DFT results

| Crystal | Case | Method | Remark | log10 of the probability of reaction per impinging gas molecule at 300 °C, provided the layer does not block it |
|---|---|---|---|---|
| reaction Mo(CH2CHCH2)Cp(CO)2* → Mo(CH2CHCH2)(CO)2* + (Cp)* on Mo(110) precovered with 4.6 H per nm² | in-plane cell area 1.75 nm² | harmonic transition-state theory on optB88-vdW//rev-vdW-DF2 | the same calculation in rev-vdW-DF2 missed its lab check on clean surfaces' barriers; may be too fast, as any rise to the separated fragments isn't counted; DFT didn't follow the whole path | 0.0 |